First-principles data

| Formula | Space group | System | Theory | Result |
|---|---|---|---|---|
| potassium chromium sulfide (KCr$_5$S$_8$) | C2/m | (91$\bar{1}$) face, outermost layer KCr$_5$S$_8$, subsurface KCr$_5$S$_8$, from the bulk band edges | HSE06 | valence band maximum below the vacuum level 5.58 eV |
| yttrium boride (YB) | Pnma | (101) face, outermost layer 2 Y, subsurface Y | r²SCAN | vertical relaxation of surface yttrium (negative towards the centre of the slab) -0.07 angstrom |